First-principles data

Compound, Space group, Case, Theory, Remark, Result
KNa2CrO4, I-42m, "(100) surface, 14.4 Å film", r²SCAN, -, EA 3.7 eV
orthorhombic CuLa3O6, Cmc2_1, "neutral oxygen vacancy (site 4 of 4), 40-atom supercell, referenced to the pure elements", MACE-MPA-0 (machine-learned potential), -, formation energy 1.8 eV
tetragonal Sn4AgPt3La2, P-4m2, "substitutional germanium impurity at the tin site (site 2 of 3), site fraction 1/16", optB88-vdW, doubtful: it includes the strain energy of another functional's geometry, ΔE_sub -0.2 eV
(110) tetragonal HfFe2F8 surface, I-42m, thickness t = 10.4 Å, r²SCAN, -, EA 4.8 eV
Pd6MnNiS8, P2/m, -, r²SCAN, -, "DOS within ~0.4 eV of E_F 0.254 states/eV per atom; spin polarization P close to the Fermi level 3.37 %; largest on-site spin moment 3.988 μ_B; energy of mixing ΔE_mix (reference states: Pd3NiS4 and Pd3MnS4, both in space group P42/m) 4.590 meV/atom"
(010) orthorhombic CdK2O2 surface, Pbcn, thickness t = 9.2 Å, r2SCAN+D3(BJ)-ATM, -, EA 1.9 eV
tetragonal Cd4MgS5, I-4m2, "neutral cadmium self-interstitial, periodic cell with 30 atoms", GGA-PBEsol, -, largest host-atom relaxation distance 1.670 Å
full-Heusler Co2FeGe, -, "substitutional palladium impurity at the cobalt site, site fraction 1/16", GGA-PBEsol, -, DOS within ~0.4 eV of E_F 1.073 states/eV per atom; spin polarization P close to the Fermi level -63.92 %; total spin moment per cell 42.07 μ_B; largest on-site spin moment 2.818 μ_B
zinc indium sulfide, -, "neutral zinc vacancy in a sheet, periodic cell with 28 atoms", GGA-PBEsol, "doubtful: the moment doesn't fit the electron count, so bands are partly filled on this k-mesh", total spin moment per cell 1.778 μ_B; largest on-site spin moment 0.343 μ_B
orthorhombic PdK2S2, Cmc2_1, "neutral palladium self-interstitial, 30-atom supercell, referenced to the pure elements", r²SCAN, -, formation energy 1.2 eV
tetragonal GaZn7Ca2, P-4m2, "neutral zinc vacancy (site 1 of 5), periodic cell with 30 atoms", r²SCAN, -, average displacement of first-nearest-neighbor atoms away from the defect site -0.263 Å; largest host-atom relaxation distance 0.297 Å
orthorhombic Ti3C, Immm, -, r²SCAN, -, ρ 4.413 g cm⁻³; mean nearest-neighbour (NN) spacing 2.096 Å; a-axis length 3.086 Å; unit-cell parameter b 4.176 Å; length of lattice vector c 9.087 Å; average distance from Ti to its 2 nearest neighbors 2.098 Å